non-crystalline AlN, reaction Al-N + NH3 → Al-NH2 + H-N of one molecule with one Al-N bond, at one 1.86 Å bond picked for a low product, with the attacked Al bonded to 4 N, and the leaving N to 4 Al at angles of 94°, 101° and 139° to the bond, in the product by r²SCAN+rVV10 (remark: a learned potential made the glass; other bonds change too; the attacked bond doesn't fully break) => distance from the attacked Al to the leaving N 1.94 Å, distance from the attacked Al to the molecule's N 1.95 Å, distance from the molecule's N to the transferred H 3.57 Å, distance from the leaving N to the transferred H 1.03 Å